With LAK + Boltzmann transport with a constant relaxation time, we obtain for CaNiIn2 (No. 63) (after r2SCAN structural relaxation, unit cell with a < c < b) (remark: the same calculation in r2SCAN missed its lab check on Hall coefficients for a constant mean free path; a component's sign depends on the scattering that is assumed) an initial slope dρ_H/dB of the ordinary Hall resistivity for B ∥ a at 295 K (negative if electron-like) of 0.993 ×10⁻¹⁰ m³/C, a low-field ordinary Hall constant at 295 K for a field applied along the b direction (positive if hole-like) of 3.14 ×10⁻¹⁰ m³/C, a low-field ordinary R_H (295 K, H ∥ c) of -0.148 ×10⁻¹⁰ m³/C and a direction-averaged initial slope dρ_H/dB of the ordinary Hall resistivity at 295 K (negative if electron-like) of 1.33 ×10⁻¹⁰ m³/C.
Calculations on the second transition state in the aqueous cleavage of the Si-C bond of Si(CH2SiH3)(OH)2-CH2SiH3 (a cluster model of SiC or SiCO) by HF (3 further explicit waters, etchant at 1 mol/L, dissociative path; at this point: 2 H transfers) with ωB97M-V/SMD//B3LYP-D4 yield an IAO partial charge of the central Si of 1.76 e and an IAO atomic charge on the departing C atom of -0.89 e.
Calculations on the reaction Rh(acac)(CO)2* → Rh(CH3C(O)CHC(CH2)O)(CO)2* + H* on Rh(211) (acac: acetylacetonate) with r²SCAN+rVV10//rev-vdW-DF2 (remark: this method puts whole depositions too far uphill; the slab's lower magnetic state isn't used) yield a reaction energy relative to isolated adsorbed species, without coadsorbate interactions of -0.40 eV.
Calculations on the aqueous equilibrium [Ag(NH3)(H2O)]⁺ + NH3 ⇌ [Ag(NH3)2]⁺ + H2O with ωB97M-V/SMD//B3LYP-D4 with 12 explicit outer waters (remark: this method missed its lab check; the method's mean absolute error on like measurements is 1.8 log units) yield a log10 of the stability constant at 25 °C of 3.5 and a standard Gibbs free energy change for the reaction at 25 °C of -20.0 kJ/mol.